First-principles data

With DFT-r2SCAN, we obtain for the tetragonal Pt5Cu4 (1 0 0) surface (I4/mmm) (8.1 Å thick) an electronic density of states near the Fermi level (within about 0.2 eV) of 1.034 states/eV per atom.
Calculations on RhPtNiGa (F-43m) with N12 yield an electronic density of states near the Fermi level (within about 0.2 eV) of 1.191 states/eV per atom, an average band velocity magnitude at EF of 1.865 10⁵ m/s, a spin polarization near the Fermi level of -58.10 % and a largest on-site spin moment of 0.496 μ_B.
Calculations on the hexagonal Ru3Ni (11-20) surface (P-6m2) (4.0 Å thick) with DFT-r2SCAN yield an electronic density of states near the Fermi level (within about 0.2 eV) of 1.461 states/eV per atom.
With DFT-r2SCAN, we obtain for the tetragonal Ca2MgRh2 (1 0 0) surface (P4/mbm) (6.9 Å thick) an electronic density of states near the Fermi level (within about 0.2 eV) of 0.410 states/eV per atom.